formula & method & remark & formation energy relative to CH₄(g) and H₂(g) [eV] \\
\hline
CH2 adsorbed on Cu(111) & RPBE//rev-vdW-DF2 & the same calculation in rev-vdW-DF2 missed its lab check & 2.28 \\